Calculated properties

oxidation of the In–As bond in InAs (modeled as the cluster In(OH)$_2$(H$_2$O)-AsH$_2$) by H$_2$O$_2$ together with H$_3$O⁺ in water, extra explicit H2O: 3, etchant: 1 M and preassociated, oxidation: multistep by PBE0-D3(BJ)/SMD//B3LYP-D4 (remark: this method missed its lab check; includes the metal's uptake of water; the metal may hold too few waters) => Gibbs free energy of association of the separated reactants into the reactant complex at 25 °C -65.4 kJ mol⁻¹, Gibbs energy of the first transition state relative to the separated reactants (As-O forms, O-O breaks and 2 H transfers, 25 °C) 35.1 kJ/mol, Gibbs energy of the first intermediate relative to the separated reactants (with the bond whole and no new group other than water on the metal after the oxidant has split, 25 °C) -304.0 kJ/mol, ΔG(separated reactants → TS2) at 25 °C with 2 H transfers in TS2 -299.5 kJ mol⁻¹, Gibbs energy of the second intermediate relative to the separated reactants (with the bond whole and no new group other than water on the metal after the oxidant has split, 25 °C) -315.8 kJ/mol, free-energy change at 25 °C on going from the isolated reactants to the third transition state (formation of the In-O bond) -299.8 kJ mol⁻¹
breaking of the Si–O bond in the SiO$_2$ model compound Si(OSiH$_3$)$_2$F-OSiH$_3$ by HF combined with ethanoic acid under aqueous conditions, 3 extra explicit H2O, [preassociated etchant] = 1 M, associative mechanism by r2SCAN-D4/SMD//B3LYP-D4 (remark: this method missed its lab check) => Gibbs free energy of association of the separated reactants into the reactant complex at 25 °C 31.8 kJ mol⁻¹, activation free energy from the separated reactants to the first transition state (Si–F bond formation) at 25 °C 41.6 kJ mol⁻¹, ΔG(INT1, adduct) at 25 °C relative to separated reactants 24.3 kJ mol⁻¹, relative Gibbs energy of the adduct INT2 (25 °C, separated reactants as zero) 40.5 kJ mol⁻¹, ΔG(separated reactants → product complex) at 25 °C 31.9 kJ mol⁻¹
Y–O bond cleavage in YCl$_2$(H$_2$O)-OY(OH)$_2$(H$_2$O) (a cluster model of Y$_2$O$_3$) by HF in aqueous solution, 3 added explicit waters, c(etchant) = 1 mol/L, via initial addition of the new group to the metal by ωB97M-V/SMD//B3LYP-D4 (remark: this method missed its lab check; includes the metal's uptake of water; the metal may hold too few waters; forms with a further bridge, which can be much lower, were left out) => Gibbs free energy of association of the separated reactants into the reactant complex at 25 °C -116.6 kJ mol⁻¹, activation free energy from the separated reactants to the first transition state (Y–F bond formation) at 25 °C -95.9 kJ mol⁻¹, ΔG for forming the first intermediate, with the bond unbroken and a new non-water ligand on the metal, from the separate reactants at 25 °C -133.9 kJ mol⁻¹, ΔG(separated reactants → TS2) at 25 °C with 2 H transfers in TS2 -93.6 kJ mol⁻¹, second-intermediate free energy referenced to the free reactants (bond not yet broken, entering group other than water bonded to the metal, 25 °C) -94.4 kJ mol⁻¹, ΔG(separated reactants → Y-O cleavage TS3) at 25 °C -87.7 kJ mol⁻¹
the aqueous cleavage of the Si-N bond of Si(NH2)3-NHSiH3 (a cluster model of silicon nitride) by acid hydrolysis with H3O⁺, 3 further explicit waters, etchant at 1 mol/L, associative path by ωB97M-V/SMD//B3LYP-D4 (remark: this method missed its lab check) => Gibbs free energy of association of the separated reactants into the reactant complex at 25 °C -23.3 kJ mol⁻¹, activation free energy from the separated reactants to the first transition state (Si–O bond formation) at 25 °C -4.3 kJ mol⁻¹, ΔG(INT1, adduct) at 25 °C relative to separated reactants -20.8 kJ mol⁻¹, ΔG(separated reactants → TS2) at 25 °C with 3 H transfers in TS2 1.2 kJ mol⁻¹, relative Gibbs energy of the adduct INT2 (25 °C, separated reactants as zero) -74.0 kJ mol⁻¹, free-energy change at 25 °C on going from the isolated reactants to the third transition state (formation of the Si-O bond) -21.1 kJ mol⁻¹
OH⁻-induced splitting of the Si–Si linkage in SiH(SiH$_3$)$_2$-SiH$_3$ (a molecular model of silicon) in water with N(CH$_3$)$_4$⁺ present, 3 extra explicit H2O, [preassociated etchant] = 1 M, associative mechanism by ωB97M-V/SMD//B3LYP-D4 (remark: this method missed its lab check) => Gibbs free energy of association of the separated reactants into the reactant complex at 25 °C 27.4 kJ mol⁻¹, activation free energy from the separated reactants to the first transition state (Si–O bond formation) at 25 °C 46.1 kJ mol⁻¹, ΔG(INT1, adduct) at 25 °C relative to separated reactants 28.4 kJ mol⁻¹, ΔG‡ of TS2 (Si–Si scission, 25 °C) measured from the separated reactants 52.0 kJ mol⁻¹, relative Gibbs energy ΔG of INT2 (bond cleaved, incoming group bound to the central atom, 25 °C, separated reactants as zero) 38.7 kJ mol⁻¹, ΔG(separated reactants → product complex) at 25 °C -60.8 kJ mol⁻¹
the aqueous cleavage of the Si-F bond of Si(SiH3)3-F (a cluster model of silicon after a halogen's etch) by acid hydrolysis with H3O⁺, 3 further explicit waters, etchant at 1 mol/L, direct path with no adduct by DLPNO-CCSD(T)/CBS//B3LYP-D4 plus ωB97M-V/SMD solvation (remark: this method missed its lab check; probably too high, as the hydronium must stay beside the bond) => Gibbs free energy of association of the separated reactants into the reactant complex at 25 °C 36.7 kJ mol⁻¹, ΔG(separated reactants → product complex) at 25 °C 73.3 kJ mol⁻¹
NH$_3$-facilitated water attack on cluster-modeled SiO$_2$ (Si(OH)$_3$-OSiH$_3$) with Si-O bond rupture in an aqueous medium, associative attack at 1 molar etchant, with 3 more water molecules included explicitly by ωB97M-V/SMD//B3LYP-D4 (remark: this method missed its lab check) => Gibbs free energy of association of the separated reactants into the reactant complex at 25 °C 13.2 kJ mol⁻¹, free energy of TS1 (Si–O formation with H transfer) relative to the isolated reactants at 25 °C 57.1 kJ mol⁻¹, Gibbs free energy of the intermediate (adduct) relative to the separated reactants at 25 °C 39.8 kJ mol⁻¹, Gibbs energy at 25 °C of the second transition state, where the silicon–oxygen bond breaks, referenced to infinitely separated reactants 62.6 kJ mol⁻¹, ΔG(separated reactants → product complex) at 25 °C 24.6 kJ mol⁻¹
aqueous cleavage of the Si-O bond of SiF3-OSO2OH (a cluster model of SiO2 in sulfuric acid) by OH⁻, associative attack at 1 molar etchant, with 3 more water molecules included explicitly by ωB97M-V/SMD//B3LYP-D4 (remark: this method missed its lab check) => Gibbs free energy of association of the separated reactants into the reactant complex at 25 °C -138.3 kJ mol⁻¹, ΔG(INT1, adduct) at 25 °C relative to separated reactants -166.7 kJ mol⁻¹, Gibbs free energy change from the isolated reactants to the second transition state (hydrogen transfer) at 25 °C -153.1 kJ mol⁻¹, relative Gibbs energy of the adduct INT2 (25 °C, separated reactants as zero) -178.1 kJ mol⁻¹, ΔG(separated reactants → Si-O cleavage TS3) at 25 °C -156.9 kJ mol⁻¹, ΔG(separated reactants → product complex) at 25 °C -179.4 kJ mol⁻¹
the aqueous cleavage of the Si-N bond of Si(OSi(OH)3)(OH)2-NHSiH3 (a cluster model of nitride with silica on it) by F⁻, 3 further explicit waters, etchant at 1 mol/L, associative path by ωB97M-V/C-PCM//B3LYP-D4 (remark: this method missed its lab check) => Gibbs free energy of association of the separated reactants into the reactant complex at 25 °C -9.5 kJ mol⁻¹, activation free energy from the separated reactants to the first transition state (Si–F bond formation) at 25 °C 20.3 kJ mol⁻¹, ΔG(INT1, adduct) at 25 °C relative to separated reactants 3.8 kJ mol⁻¹, ΔG(separated reactants → TS2) at 25 °C with 2 H transfers in TS2 50.4 kJ mol⁻¹, relative Gibbs energy of the adduct INT2 (25 °C, separated reactants as zero) 24.0 kJ mol⁻¹, ΔG(separated reactants → Si-N cleavage TS3) at 25 °C 27.0 kJ mol⁻¹
aqueous-phase Ti–O bond scission in the TiO$_2$ cluster model Ti(OH)$_3$-OTi(OH)$_3$ by HO$_2$⁻ without O–O cleavage in the anion, 3 added explicit waters, c(etchant) = 1 mol/L, via initial addition of the new group to the metal by ωB97M-V/SMD//B3LYP-D4 (remark: this method missed its lab check; includes the metal's uptake of water; the metal may hold too few waters; forms with a further bridge, which can be much lower, were left out) => Gibbs free energy of association of the separated reactants into the reactant complex at 25 °C -42.2 kJ mol⁻¹, activation free energy from the separated reactants to the first transition state (Ti–O bond formation) at 25 °C -21.9 kJ mol⁻¹, ΔG for forming the first intermediate, with the bond unbroken and a new non-water ligand on the metal, from the separate reactants at 25 °C -28.0 kJ mol⁻¹, Gibbs free energy change from the isolated reactants to the second transition state (hydrogen transfer) at 25 °C -22.8 kJ mol⁻¹, second-intermediate free energy referenced to the free reactants (bond not yet broken, entering group other than water bonded to the metal, 25 °C) -48.3 kJ mol⁻¹, relative Gibbs energy of transition state 3 (Ti-O formation and 2 H transfers, separated reactants = 0, 25 °C) -45.6 kJ mol⁻¹
aqueous-phase rupture of the Si–O linkage by the HF$_2$⁻ ion in gallium silicate modeled as the cluster Si(OH)$_3$-OGa(OH)$_2$(H$_2$O), associative attack at 1 molar etchant, with 3 more water molecules included explicitly by LC-ωPBE-D3(BJ)/SMD//B3LYP-D4 (remark: this method missed its lab check; includes the metal's uptake of water; the metal may hold too few waters; forms with a further bridge, which can be much lower, were left out) => Gibbs free energy of association of the separated reactants into the reactant complex at 25 °C -9.1 kJ mol⁻¹, ΔG(INT1, adduct) at 25 °C relative to separated reactants 34.0 kJ mol⁻¹, ΔG(separated reactants → TS2) at 25 °C with 2 H transfers in TS2 31.5 kJ mol⁻¹, relative Gibbs energy of the adduct INT2 (25 °C, separated reactants as zero) 9.6 kJ mol⁻¹, ΔG(separated reactants → Si-O cleavage TS3) at 25 °C 22.8 kJ mol⁻¹, ΔG(separated reactants → product complex) at 25 °C -7.7 kJ mol⁻¹
rupture of the Si–N bond of SiH$_2$(NH$_2$)–NHSiH$_3$ (a model compound for polysilazane or hydrogen-rich nitride) by the combined action of HF and H$_3$O⁺ in aqueous media, 3 extra explicit H2O, [preassociated etchant] = 1 M, associative mechanism by ωB97M-V/SMD//B3LYP-D4 (remark: this method missed its lab check) => Gibbs free energy of association of the separated reactants into the reactant complex at 25 °C -23.4 kJ mol⁻¹, ΔG(INT1, adduct) at 25 °C relative to separated reactants -27.6 kJ mol⁻¹, ΔG(separated reactants → TS2) at 25 °C with 4 H transfers in TS2 -8.3 kJ mol⁻¹, relative Gibbs energy of the adduct INT2 (25 °C, separated reactants as zero) -59.6 kJ mol⁻¹, relative Gibbs energy of TS3 at 25 °C (Si-F bond formation and H transfer, separated reactants = 0) -38.7 kJ mol⁻¹, ΔG(INT3, adduct) vs. separated reactants at 25 °C -73.2 kJ mol⁻¹
aqueous reaction Si(NH$_2$)$_3$-NHSiF$_3$ + OH⁻ (Si–N scission, SiN_x cluster model), associative attack at 1 molar etchant, with 3 more water molecules included explicitly by ωB97M-V/SMD//B3LYP-D4 (remark: this method missed its lab check) => Gibbs free energy of association of the separated reactants into the reactant complex at 25 °C 17.2 kJ mol⁻¹, free energy of TS1 (Si–O formation with H transfer) relative to the isolated reactants at 25 °C 68.2 kJ mol⁻¹, Gibbs free energy of the intermediate (adduct) relative to the separated reactants at 25 °C 28.8 kJ mol⁻¹, Gibbs energy at 25 °C of the second transition state, where the silicon–nitrogen bond breaks, referenced to infinitely separated reactants 50.3 kJ mol⁻¹, ΔG(separated reactants → product complex) at 25 °C -16.3 kJ mol⁻¹
the aqueous cleavage of the Ge-O bond of GeCl(OH)2-OGeH3 (a cluster model of GeO2) by H2O2 (keeping its O-O bond), 3 further explicit waters, etchant at 1 mol/L, associative path by LC-ωPBE-D3(BJ)/SMD//B3LYP-D4 (remark: this method missed its lab check) => Gibbs free energy of association of the separated reactants into the reactant complex at 25 °C 19.3 kJ mol⁻¹, free energy of TS1 (Ge–O formation with H transfer) relative to the isolated reactants at 25 °C 46.1 kJ mol⁻¹, ΔG(INT1, adduct) at 25 °C relative to separated reactants 42.8 kJ mol⁻¹, Gibbs free energy change from the isolated reactants to the second transition state (hydrogen transfer) at 25 °C 46.6 kJ mol⁻¹, relative Gibbs energy of the adduct INT2 (25 °C, separated reactants as zero) 41.9 kJ mol⁻¹, ΔG(separated reactants → Ge-O cleavage TS3) at 25 °C 55.7 kJ mol⁻¹
the aqueous oxidation of the Si-H bond of Si-H at a corner of a ten-atom cage cut from silicon and capped with H, as on a (111) face (a cluster model of silicon) by peracetic acid, 3 further explicit waters, etchant at 1 mol/L, one-step oxidation by ωB97M-V/SMD//B3LYP-D4 (remark: this method missed its lab check) => Gibbs free energy of association of the separated reactants into the reactant complex at 25 °C 22.2 kJ mol⁻¹, ΔG(separated reactants → product complex) at 25 °C -379.1 kJ mol⁻¹
F⁻-assisted hydrolysis of the Si–N bond in the silicon nitride cluster model Si(OH)$_3$-NHSiH$_3$ in aqueous solution, 3 more waters included explicitly, 1 mol dm⁻³ etchant, proceeds directly with no adduct by ωB97M-V/SMD//B3LYP-D4 (remark: this method missed its lab check) => Gibbs free energy of association of the separated reactants into the reactant complex at 25 °C 11.9 kJ mol⁻¹, ΔG$_{TS}$ vs. isolated reactants (Si–O formation + Si–N scission + H transfer, T = 25 °C) 75.1 kJ mol⁻¹, ΔG(separated reactants → product complex) at 25 °C -14.4 kJ mol⁻¹